Simulation summary

Formula & Symmetry & Theory & Remark & ΔE_mix vs. Immm Ca2Pd2Zn and Immm Ca2Ag2Zn [meV atom⁻¹] \\
\hline
Ca4Ag3PdZn2 intermetallic & C2 & optB88-vdW & doubtful: it includes the strain energy of another functional's geometry & 6.876 \\